First-principles data

Crystal & Symmetry & System & Method & Remark & Result \\
\hline
gaseous AlCl(NMe2)2⁺ & - & doublet, cation of: chlorobis(dimethylamido)aluminium & ωB97X-D3(BJ) & - & lowest integrated Hirshfeld spin density on a dimethylamido (NMe2) ligand 0.02; highest Hirshfeld spin population of any NMe2 group 0.94 \\
non-crystalline In–Ga–Zn oxide with [In]:[Ga]:[Zn] = 2:3:1 & - & In atom (bonded to 5 O; 3.34 Å from the defect) at an O vacancy holding one H (charge +1; as H on metal; the missing O was bonded to 2 In and 1 Ga; nearest metals Ga at 1.7 Å, In at 2.1 Å, In at 3.3 Å, In at 3.5 Å and Ga at 3.6 Å) & LAK on r2SCAN geometries & such values missed their lab check, which had only other elements; a learned potential made the glass & quadrupole coupling constant C_Q of ¹¹⁵In 340 MHz \\
unsupported (100) nanosheet comprising 10 cationic layers of t-ZrO2 (P42/nmc) & - & indices based on a 3.6 × 3.6 × 5.2 Å unit cell, bare surfaces & r2SCAN on r2SCAN+rVV10 geometries & not checked against measurements & ΔE_bulk of the parent phase relative to the m-phase (P21/c) 79.8 meV per cation \\
cyclo[C(CCH2)CHCH(O)CHCHCH]* on Mo(111) & - & - & rev-vdW-DF2 & - & shortest adsorbate-to-substrate C–Mo bond distance 2.23 Å; shortest adsorbate-to-substrate O–Mo bond distance 2.13 Å; longest C–C bond in the adsorbed species 1.50 Å; internal C-O bond length of the adsorbate 1.47 Å \\
bare Ru(0001) surface & - & reaction [C2F3O2]* + Hf(NMe2)4 → NMe2* + [C2F3O2]Hf(NMe2)3* (Hf(NMe2)4 = tetrakis(dimethylamido)hafnium) at a full inhibitor layer of CF3COOH (bound by CF3COOH → C2O2F3* + ½ H2; 6.3 per nm²), less one molecule per cell,, in-plane cell area 1.57 nm² & r2SCAN+rVV10 & not checked against measurements & ΔE, separated reactants → adsorbed products -1.85 eV \\
a-Ga-Zn-O (cation ratio Ga:Zn = 1:5) & - & Zn atom (with a share of the trapped electrons; neighbours O at 1.96 and 2.01 Å; nearest metal Zn at 2.53 Å; 1.6 Å from the defect) at an O vacancy (charge 0; the missing O was bonded to 4 Zn; nearest metals Zn at 1.5 Å, Zn at 1.6 Å, Zn at 2.3 Å, Zn at 2.4 Å and Zn at 3.6 Å) & HSE06 ΔSCF on r2SCAN geometries & not checked against measurements; a learned potential made the glass & core-electron binding energy shift ΔCEBE of Zn 2p from the Zn mean in the defect-free film 0.59 eV \\
gaseous PtBr⁺ & - & triplet, cation of: platinum monobromide & r2SCAN-D4//ωB97X-D3(BJ) & the singlet is spin-contaminated, so the true gap is probably about twice this & singlet–triplet electronic energy gap (ES − ET) 0.10 eV \\
β-silicon nitride & - & Si–O complex (Si_N–O_i), charge 0, spin 1/2, on the N site with 3 Si at a mean 1.74 Å, about C1 symmetry, nucleus: Si with 1 O at 1.65 Å and 3 N at 1.70 to 1.81 Å, 2.64 Å from the atom with the most spin & PBEsol on HSE06 geometries & this charge is never the stable one & Voronoi spin population of the atom 0.042 electrons \\
gas-phase dissociation SF4Cl⁺ → SF3Cl⁺ (as loosely held pieces) + F & - & - & ωB97M-V//ωB97X-D3(BJ) & not checked against measurements & energy of dissociation at 0 K 2.90 eV \\
an O vacancy near the interface of amorphous SiO2 on amorphous InGaZnO4 & - & 5.6 Å into the amorphous SiO2 from interface 1 & HISS & one site in one model; shallow levels aren't counted & stable charge q between the valence and conduction band edges of a-InGaZnO4 2 e \\
Mg(EtCp)2 adsorbed on α-cristobalite SiO2(101) with 4.9 single silanols per nm² & - & coverage 0.61 per nm², intact & r2SCAN+rVV10 & - & deformation energy of the surface 0.18 eV; energy cost of distorting the adsorbate from its free geometry to its adsorbed geometry 0.36 eV; interaction energy of the deformed adsorbate and surface -1.46 eV; nonlocal vdW term of the adsorption energy -0.57 eV \\
gaseous Mo(C2H4) & - & name: (ethylene)molybdenum & binary-encounter-Bethe (BEB) theory on Hartree-Fock orbitals with an ωB97M-V threshold & not checked against measurements; Hartree-Fock's electronic state may differ from DFT's & maximum of the total ionization cross section σ_ion(E) for electron collisions 12.3 Å²; electron energy at which the ionization cross section peaks 64 eV \\
Mn–Pb pair (neutral atoms, isolated) & - & spin-polarized (unrestricted), lowest state found & scalar-relativistic r2SCAN & - & spin-squared expectation value ⟨S²⟩ at 0.35 Å 0.75; spin-squared expectation value ⟨S²⟩ at 0.4 Å 0.76; spin-squared expectation value ⟨S²⟩ at 0.45 Å 0.76; spin-squared expectation value ⟨S²⟩ at 0.5 Å 0.75; spin-squared expectation value ⟨S²⟩ at 0.6 Å 0.76; spin-squared expectation value ⟨S²⟩ at 0.7 Å 0.77 \\
gaseous GaF(OH)2 & - & name: fluorodihydroxogallium & binary-encounter-Bethe (BEB) theory on Hartree-Fock orbitals with an ωB97M-V threshold & not checked against measurements & maximum of the total ionization cross section σ_ion(E) for electron collisions 6.84 Å²; electron energy at which the ionization cross section peaks 107 eV \\
theta-Al2O3 & C2/m & N on O's site next to a vacancy of Al, in its lowest form at each charge & HSE & the supercell may bias an open shell's anisotropy; not checked against measurements & algebraically smallest eigenvalue of Pij, the elastic dipole tensor, in the 0 charge state (positive if the crystal expands) -3.0 eV; P2 (q = 0), elastic dipole tensor eigenvalue with P1 ≤ P2 ≤ P3 (positive for expansion) -2.9 eV; largest principal value of the elastic dipole tensor in charge state 0 (positive for lattice expansion) 18.3 eV \\
AlN, layered hexagonal, buckling suppressed by constraint, B dopant on 16.7% of cation sites & - & epitaxial constraint: wurtzite-phase (0001), biaxial strain +3%, single quasirandom configuration, Al40B8N48 & HSE06 on r2SCAN+rVV10 geometries & not checked against measurements & highest occupied eigenvalue with the wurtzite film's set to zero (anion alignment) 0.09 eV; conduction-band minimum (CBM) position vs. that of the WZ film, with energies lined up at the anions 0.07 eV \\
amorphous SiOC (9 at.% C, no H, modeled as Si42C10O64) & - & reaction Si-O + HF → Si-F + H-O of one molecule with one Si-O bond, at a typical Si–O–Si linkage of 131°, breaking bond 1.6 Å, target Si bonded to 3 O and 1 C, leaving O to 2 Si & PBE0-D3(BJ) on r2SCAN+rVV10 geometries & the glass is a bond-switching model; the attacked bond doesn't fully break & calculated band gap Eg of the simulation cell (Γ point, product) 6.54 eV \\
CoCp(CO)2 adsorbed on Ge(100)-(2×1), with one H on each dimer atom & - & molecularly adsorbed at 0.78 per nm² & r2SCAN+rVV10 & - & deformation energy of the surface 0.00 eV; energy cost of distorting the adsorbate from its free geometry to its adsorbed geometry 0.00 eV; interaction energy of the deformed adsorbate and surface -0.46 eV; nonlocal vdW term of the adsorption energy -0.34 eV \\
cleavage of the Ge–Ge bond in GeH2(GeH3)-GeH3 (Ge cluster model) by F⁻ in aqueous solution & - & 3 extra explicit H2O, [etchant] = 1 M, direct route, no adduct & LC-ωPBE-D3(BJ)/SMD//B3LYP-D4 & this method missed its lab check & G(reactant complex) − G(separated reactants) at 25 °C 35.5 kJ mol⁻¹; intermediate free energy referenced to the free reactants (bond broken, entering group bonded to the centre, 25 °C) 158.0 kJ mol⁻¹; Gibbs energy change from the separated reactants to transition state 2 (formation of the Ge–O bond accompanied by hydrogen transfer) at 25 °C 171.6 kJ mol⁻¹; relative free energy of the product complex (PC) at 25 °C, with the sum of the isolated reactants set to zero 74.0 kJ mol⁻¹ \\
non-crystalline In–Ga–Zn oxide with [In]:[Ga]:[Zn] = 2:1:2 & - & In atom (bonded to 5 O; to 6 O without the defect; 2.61 Å from the defect) at an O vacancy (charge +2; the missing O was bonded to 2 In, 1 Ga and 1 Zn; nearest metals Zn at 1.9 Å, Ga at 2.0 Å, In at 2.4 Å, In at 2.6 Å and Ga at 3.3 Å) & LAK on r2SCAN geometries & such values missed their lab check, which had only other elements; a learned potential made the glass & quadrupole coupling constant C_Q of ¹¹⁵In -256 MHz \\
Ga2O3 (amorphous) & - & O atom (bonded to 2 Ga at 1.77 to 1.78 Å), pristine, quenched model 4 & r²SCAN & such values missed their lab check; a learned potential made the glass & NQCC C_Q for ¹⁷O -5.44 MHz; asymmetry parameter η of the electric field gradient tensor 0.83 \\
disilicon dinitride oxide & Cmc2_1 & migration of the Sn interstitial, path: the lowest for long-range travel along one line, charge 0 & r²SCAN & not checked against measurements & lowest eigenvalue of the saddle-point elastic dipole tensor relative to the orientation-averaged ground state (positive for lattice expansion) 0.8 eV; second-largest eigenvalue of the migration dipole tensor P_sad − ⟨Pgs⟩, ground state averaged over its orientations, positive sign for dilation 5.8 eV; maximum eigenvalue of the elastic dipole difference P_saddle − ⟨Pgs⟩, with ⟨ ⟩ the average over orientations (positive = expansive) 16.2 eV \\
low-density non-crystalline InGaZnO4 (mass density 5.53 g/cm³) & - & O atom (bonded to 1 In and 2 Ga; 3.00 Å from the defect) at interstitial H (charge -1; as H on metal; nearest metals In at 1.9 Å, In at 2.0 Å, Zn at 2.2 Å, Ga at 3.2 Å and Zn at 3.3 Å) & HSE06 on r2SCAN geometries & such values missed their lab check; a learned potential made the glass; usually not the lowest form at this charge; the sign means little, as η is near 1 & NQCC C_Q for ¹⁷O 4.91 MHz \\
Lu-substituted wurtzite Ga0.75Sc0.25N (16.7% cation-site substitution) & - & zero external stress, random alloy modelled by one Ga28Sc12Lu8N48 SQS & DFT-LDA & the same calculation in r2SCAN+rVV10 missed its lab check & ε∞ perpendicular to c 6.31; high-frequency dielectric constant parallel to the c axis 6.52 \\
polar orthorhombic (Pca21) Hf0.5Zr0.5O2 with Ge on 6.25% of the cation sites & - & (111) film, 0% biaxial strain, one Hf15Zr15Ge2O64 SQS & GGA-PBEsol & not checked against measurements & calculated E_gap (counting any defect levels) 3.75 eV \\
wurtzite Al0.83Sc0.17N with La on 16.7% of the cation sites & - & stress-free, one quasi-random Al32Sc8La8N48 cell, single domain & HSE & the same calculation in r2SCAN+rVV10 missed its lab check & piezoelectric coefficient d33 13.5 pm/V; piezoelectric coefficient d31 -5.7 pm/V; piezoelectric coefficient d15 -7.5 pm/V; d33,f of a substrate-clamped film along the c axis 8.03 pm/V \\
wurtzite aluminum nitride & - & Au interstitial defect (Au_i) & DD-RSH-CAM & a lower state may be missing; spin-orbit coupling matters here, and is left out; less sure for a partly filled d or f shell; a charge may not be stable; this method missed its lab check & ε(+3/+2) − Ev 0.50 eV; Ec − ε(+3/+2) 5.90 eV; ε(+2/+1) − Ev 0.68 eV; Ec − ε(+2/+1) 5.72 eV \\
F_O defect in a-In-Ga-Zn-O with a cation ratio of In:Ga:Zn = 2:2:1 & - & site: O, original coordination: 2 Ga (1.83, 1.99 Å) + 1 In (2.14 Å), Fermi level: CBM, reference states: ½F2 and ½O2 & r²SCAN & a learned potential made the glass; not checked against measurements; one site in one model & E_form, charge state +1 -1.16 eV \\
anatase TiO2 with 1 Mg for Ti and 1 interstitial Mg in 16 formula units & - & lowest arrangement found, stress-free, space group Pmm2, the ideal anatase cell's axes a ≤ b, single domain at 0 K and fixed strain & DFT-LDA & the same calculation in r2SCAN+rVV10 missed its lab check; the cell is polar, so this may be a frozen ferroelectric's response & secant permittivity along a between ±1 MV/cm 66.3; ΔPa at E = 1 MV/cm 5.78 μC/cm2; energy storage density (ESD) for a field of 1 MV/cm parallel to a 2.77 J/cm³ \\
bare, unpassivated (110) RuAl & - & S atom (bonded to C, and to Ru and Al of the surface) of intact adsorbed COS, adsorption density 1.00 nm⁻² & RPBE ΔSCF on r2SCAN+rVV10 geometries & not checked against measurements; at best metastable, as a reacted form is lower & ΔBE(S 2p3/2) vs. S bonded to C in COS(g) (adsorbate-free surface work function Φ added) -4.25 eV \\
bare Cu(111) surface & - & inhibitor layer of pinacolborane (bound by HBpin → BC6H12O2* + ½ H2), in-plane cell area 1.48 nm² & r2SCAN+rVV10 & this method missed its lab check on layers' densities and losses & coverage-dependent reaction energy per added molecule (0 to 0.7 molecules per nm²) -0.49 eV; coverage-dependent reaction energy per added molecule (0.7 to 1.3 molecules per nm²) -0.57 eV; coverage-dependent reaction energy per added molecule (1.3 to 2 molecules per nm²) -0.52 eV; coverage-dependent reaction energy per added molecule (2 to 2.7 molecules per nm²) -0.51 eV; coverage-dependent reaction energy per added molecule (2.7 to 3.4 molecules per nm²) 2.98 eV \\
wurtzite zinc oxide & - & S on the O site (S_O), net charge 0 e & r²SCAN & - & q_Bader(Zn) averaged over 3 atoms 2.2 Å from the defect center 1.19 e; Bader effective charge of an individual Zn atom at a distance of 2.3 Å from the defect center 1.20 e; Bader effective charge of an individual Zn atom at a distance of 3.2 Å from the defect center 1.29 e; q_Bader(O) averaged over 10 atoms 3.3 Å from the defect center -1.27 e; Bader effective charge of an individual Zn atom at a distance of 3.8 Å from the defect center 1.28 e; Bader effective charge of an individual O atom at a distance of 5.2 Å from the defect center -1.28 e \\